Formula	Space group	Functional	Result
monoclinic cobalt(III) phosphate	Cc	HSE06, on the structure from r²SCAN+U, of the electrons alone, at long wavelengths	n (HSE06) 1.773; optical birefringence from the HSE06 hybrid functional 0.066
zinc aluminate spinel	-	r²SCAN, from the elastic constants	polycrystalline longitudinal sound velocity 8.82 km s⁻¹; polycrystalline shear wave velocity v_s 4.88 km s⁻¹; Debye temperature (T_D) derived from the elastic tensor 759 K